DFT results

When Be1 Mg1 Te4 Zn2 (P3m1) is calculated with r²SCAN+D3(BJ)-ATM, the harmonic average of the effective mass of holes over crystal directions is 0.366 m₀. When Br1 Lu3 O4 (P4/mmm) is calculated with PBEsol (remark: doubtful), the harmonic average of the effective mass of holes over crystal directions is 1.203 m₀.